Q: What does DFT (PBEsol) give for IrRh<sub>4</sub>In<sub>5</sub> (No. 123)?
A: The bulk modulus is 180 GPa.

Task: estimate the DFT (r2SCAN) result for a Cd<sub>Pb</sub><sup>0</sup> center (site 2 of 2) in Pb<sub>3</sub>Cd<sub>2</sub>S<sub>5</sub> (No. 12) (30 atoms per supercell, pure elements as reference).
Answer: formation energy -0.03 eV